With PBEsol on r²SCAN+rVV10 geometries, we obtain for an unsupported ultrathin film of alpha-phase Al2O3 (corundum, R-3c) consisting of 8 cation layers parallel to (0001) (indexed on a 4.8 × 4.8 × 13.0 Å cell, with 3 H2O taken up on each face per 20 Å² cell) (remark: not checked against measurements) an E_rel (refs. bulk R-3c α phase and free H2O, 0 K) of -110.8 meV per cation.